{"compound": "diamond-cubic Ge", "space_group": "Fd-3m", "system": "Bi on Ge's site next to C on Ge's site, at the measured lattice, charge +1", "method": "DFT-r2SCAN", "Bader charge of Ge (mean over 3 atoms 2.7 Å from the defect's centre) [e]": 0.34, "Bader charge of Ge (mean over 3 atoms 3.4 Å from the defect's centre) [e]": -0.02, "Bader charge of Ge (mean over 5 atoms 4.0 Å from the defect's centre) [e]": -0.01, "Bader charge of Ge (mean over 3 atoms 4.8 Å from the defect's centre) [e]": -0.01, "Bader charge of Ge (mean over 2 atoms 5.3 Å from the defect's centre) [e]": 0.00}